Simulation summary

[r2SCAN] Nb4P3 [Cmcm]: mean Bader charge (Nb) = 1.09 e, mean Bader charge (P) = -1.46 e